{"compound": "VTaC2", "space_group": "#123", "system": "(110) surface, 8.7 Å thick layer", "method": "GGA-PBE", "E_surf [J/m^2]": 1.4}
{"compound": "CoNi2Si6", "space_group": "#164", "system": "(10-10) surface, 13.1 Å thick layer", "method": "PET-OMat-S (machine-learned potential)", "E_surf [J/m^2]": 1.5}
{"compound": "In3AsSb2", "space_group": "#119", "system": "(100) surface, 4.5 Å thick layer", "method": "WC", "remark": "doubtful: it includes the strain energy of another functional's geometry", "E_surf [J/m^2]": 0.4}
{"compound": "fcc Au", "system": "(111) surface, 9.4 Å thick layer", "expt.": "Au (Fm-3m): mean surface energy = 1.41 J/m² (at melting point, in vacuum, zero creep)", "method": "WC", "remark": "doubtful: it includes the strain energy of another functional's geometry", "E_surf [J/m^2]": 1.0}
{"compound": "BaNi2As2", "space_group": "#12", "system": "(001) surface, 7.8 Å thick layer", "method": "GGA-PBEsol", "E_surf [J/m^2]": 0.7}
{"compound": "CoRhAl2", "space_group": "#123", "system": "(110) surface, 6.2 Å thick layer", "method": "optB88-vdW", "remark": "doubtful: it includes the strain energy of another functional's geometry", "E_surf [J/m^2]": 2.2}
{"compound": "MgCuO2", "space_group": "#141", "system": "(001) surface, 4.5 Å thick layer", "method": "MACE-MPA-0 (machine-learned potential)", "E_surf [J/m^2]": 0.3}
{"compound": "CrB", "space_group": "#63", "system": "(001) surface, 8.7 Å thick layer", "method": "MACE-MPA-0 (machine-learned potential)", "E_surf [J/m^2]": 3.6}
{"compound": "β-Co", "system": "(110) surface, 11.0 Å thick layer", "expt.": "Co (Fm-3m): mean surface energy = 1.95 J/m² (solid at melting point)", "method": "GGA-PBE", "remark": "doubtful: it includes the strain energy of another functional's geometry", "E_surf [J/m^2]": 2.5}
{"compound": "Pb3S2Se", "space_group": "#139", "system": "(110) surface, 9.1 Å thick layer", "method": "GGA-PBE", "remark": "doubtful", "E_surf [J/m^2]": 0.2}
{"compound": "α-Sr2CrO4", "space_group": "#139", "system": "(001) surface, 19.1 Å thick layer", "method": "GGA-PBE", "E_surf [J/m^2]": 0.6}
{"compound": "MgPb", "space_group": "#51", "system": "(100) surface, 8.0 Å thick layer", "method": "PBE+D3(BJ)", "remark": "doubtful: it includes the strain energy of another functional's geometry", "E_surf [J/m^2]": 0.6}
{"compound": "TiSi", "space_group": "#225", "system": "(110) surface, 7.2 Å thick layer", "method": "GGA-PBEsol", "remark": "doubtful: it includes the strain energy of another functional's geometry", "E_surf [J/m^2]": 2.2}
{"compound": "ZnSiN2", "space_group": "P3m1", "system": "(11-20) surface, 9.1 Å film", "method": "PET-MAD-S 1.6+D3(BJ) (machine-learned potential)", "E_surf [J/m^2]": 1.4}
{"compound": "KF", "space_group": "Fm-3m", "system": "(001) surface, 10.6 Å film", "method": "PBE+D4", "remark": "doubtful: it includes the strain energy of another functional's geometry", "E_surf [J/m^2]": 0.2}
{"compound": "ordered NiGe0.5Si0.5", "space_group": "#26", "system": "(010) surface, 17.3 Å thick layer", "method": "GGA-PBE", "E_surf [J/m^2]": 1.9}
{"compound": "Zr5CN4", "space_group": "#139", "system": "(110) surface, 6.9 Å thick layer", "method": "DFT-LDA", "remark": "doubtful: it includes the strain energy of another functional's geometry", "E_surf [J/m^2]": 1.9}
{"compound": "NiPdGe2", "space_group": "#31", "system": "(100) surface, 5.3 Å thick layer", "method": "MACE-MPA-0 (machine-learned potential)", "E_surf [J/m^2]": 1.1}
{"compound": "NaTaO3", "space_group": "#161", "system": "(11-20) surface, 8.2 Å thick layer", "method": "rev-vdW-DF2", "remark": "doubtful: it includes the strain energy of another functional's geometry", "E_surf [J/m^2]": 1.4}
{"compound": "ordered SnS0.5Te0.5", "space_group": "#166", "system": "(11-20) surface, 6.4 Å thick layer", "method": "GGA-PBEsol", "E_surf [J/m^2]": 0.5}
{"compound": "ordered CdS0.5Se0.5", "space_group": "#156", "system": "(11-20) surface, 8.6 Å thick layer", "method": "revTPSS", "remark": "doubtful: it includes the strain energy of another functional's geometry", "E_surf [J/m^2]": 0.3}
{"compound": "ordered PbS0.5Se0.5", "space_group": "#123", "system": "(110) surface, 12.0 Å thick layer", "method": "GGA-PBEsol", "E_surf [J/m^2]": 0.2}
{"compound": "cubic ZnTe", "system": "(110) surface, 10.9 Å thick layer", "expt.": "surface energy = 0.56 J/m² ((110) face, fracture energy, fracture experiments)", "method": "PET-OMat-S (machine-learned potential)", "E_surf [J/m^2]": 0.2}
{"compound": "Ti3Co2NiSi3", "space_group": "#38", "system": "(110) surface, 3.5 Å thick layer", "method": "GGA-PBE", "E_surf [J/m^2]": 2.3}